When the (100) Mn3B4 surface [Immm] (5.8 Å film) is calculated with HSE03, the net magnetization is 1.30 μB/atom.

When the (001) surface of GaO [P41212] (11.2 Å film) is calculated with MACE-MPA-0 (machine-learned potential), the E_surf is 1.20 J/m2.

When MgCd2ZnTe4 [Cm] is calculated with HSE06 hybrid DFT, the calculated band gap Eg is 2.01 eV.

When Ga2In2P3As [Cmm2] is calculated with DFT (PBEsol), the B0 is 71 GPa.